When a (210) slab of B2 CuPd (space group Pm-3m) is calculated with r²SCAN, the WF is 4.82 eV. When a (2-1-13) slab of Mo3S3Br (space group R-3) is calculated with r²SCAN, the WF is 5.03 eV. When a (110) slab of TaB (space group Pnma) is calculated with r²SCAN, the WF is 3.86 eV. When TaB (Cmcm) is measured, the work function is 2.9 eV. When a (001) slab of Al4Hg (space group Pmmn) is calculated with r²SCAN, the WF is 4.19 eV. We ran r²SCAN on the (30-31) surface of ThNi2Ir3 (space group P6/mmm) (no spin) and found that its WF is 4.46 eV. We ran r²SCAN on a (114) slab of GaCo3FeTi2Ge (space group P4/nmm) and found that its WF is 4.43 eV. When a (111) slab of L12 Al3Hf (space group Pm-3m) is calculated with r²SCAN, the WF is 4.40 eV. We ran r²SCAN+rVV10 on the (130) surface of Lu3Ru2In (space group Cmcm) and found that its WF is 3.14 eV. We ran r²SCAN on a (215) slab of W4V (space group I4/mmm) and found that its WF is 4.21 eV. We ran DFT-LDA on the (11-21) surface of Rh3SnGe2 (space group P6/mmm) and found that its WF is 4.85 eV. We ran r²SCAN on a (010) slab of PbYGe (space group Cmcm) and found that its WF is 3.93 eV. When a (001) slab of YBaGe (space group I4/mmm) is calculated with r²SCAN, the WF is 1.81 eV. We ran r²SCAN on a (111) slab of Sm2Pr3Ge3 (space group P4/m) and found that its WF is 3.19 eV. We ran r²SCAN on a (211) slab of Cu2Mg3 (space group P4132) and found that its WF is 3.63 eV. When the (112) surface of HfZnSi (space group Pnma) is calculated with r²SCAN, the WF is 4.32 eV. We ran r²SCAN+rVV10 on a (0001) slab of Os2Si (space group P-3m1) and found that its WF is 5.03 eV. We ran r²SCAN on the (310) surface of TiTc (space group Pm-3m) and found that its WF is 3.72 eV. We ran r²SCAN+rVV10 on a (210) slab of In2SbTe (space group P4/mmm) and found that its WF is 4.44 eV. We ran r²SCAN on a (201) slab of Rh5Si4 (space group P21/m) and found that its WF is 5.00 eV. When a (11-22) slab of Co3W2Si Laves phase (NSP calculation) is calculated with GGA-PBEsol, the WF is 4.71 eV. When the (001) surface of CoIr2 (space group Immm) is calculated with r²SCAN, the WF is 4.67 eV. We ran r²SCAN on a (111) slab of FeTbSi2 (space group P21/m) and found that its WF is 4.10 eV. We ran r²SCAN on a (111) slab of Sc2B3C (space group Fmmm) and found that its WF is 3.62 eV. We ran r²SCAN on a (001) slab of Ru2Tm3 (space group I4/mmm) and found that its WF is 2.78 eV.